Calculated properties

DFT (r2SCAN) run on V₃WCr (space group C2/m) finished: states at the Fermi level per eV per atom of its element (V 3d) = 1.09, states at the Fermi level per eV per atom of its element (W 5d) = 0.39, states at the Fermi level per eV per atom of its element (Cr 3d) = 0.79
DFT (r2SCAN) run on BaSrMg6 (space group Amm2) finished: states at the Fermi level per eV per atom of its element (Ba 5d) = 1.54, states at the Fermi level per eV per atom of its element (Sr 4d) = 1.16
DFT (r2SCAN) run on YAu₂Ga₂ (space group P4/nmm) finished: states at the Fermi level per eV per atom of its element (Y 4d) = 0.79, states at the Fermi level per eV per atom of its element (Au 5d) = 0.11, states at the Fermi level per eV per atom of its element (Ga 4s) = 0.046, states at the Fermi level per eV per atom of its element (Ga 4p) = 0.38
DFT (r2SCAN) run on Ti₁₀CuSn₇ (space group P3̄1m) finished: states at the Fermi level per eV per atom of its element (Ti 3d) = 1.04, states at the Fermi level per eV per atom of its element (Cu 3d) = 0.14, states at the Fermi level per eV per atom of its element (Sn 5s) = 0.008, states at the Fermi level per eV per atom of its element (Sn 5p) = 0.092
DFT (r2SCAN) run on TiVMnN (space group I4mm) finished: states at the Fermi level per eV per atom of its element (Ti 3d) = 0.74, states at the Fermi level per eV per atom of its element (V 3d) = 0.43, states at the Fermi level per eV per atom of its element (Mn 3d) = 0.41, states at the Fermi level per eV per atom of its element (N 2p) = 0.10
DFT (r2SCAN) run on Sc₄CoNi₂Cu (space group R3̄m) finished: states at the Fermi level per eV per atom of its element (Sc 3d) = 0.45, states at the Fermi level per eV per atom of its element (Co 3d) = 0.24, states at the Fermi level per eV per atom of its element (Ni 3d) = 0.33, states at the Fermi level per eV per atom of its element (Cu 3d) = 0.11
DFT (r2SCAN) run on HoPtBi (space group F-43m) finished: states at the Fermi level per eV per atom of its element (Ho 5d) = 0.030, states at the Fermi level per eV per atom of its element (Pt 5d) = 0.001, states at the Fermi level per eV per atom of its element (Bi 6s) = 0.002, states at the Fermi level per eV per atom of its element (Bi 6p) = 0.008
DFT (r2SCAN) run on Ti2Cr3Mn (space group R-3m) finished: states at the Fermi level per eV per atom of its element (Ti 3d) = 0.27, states at the Fermi level per eV per atom of its element (Cr 3d) = 0.47, states at the Fermi level per eV per atom of its element (Mn 3d) = 0.35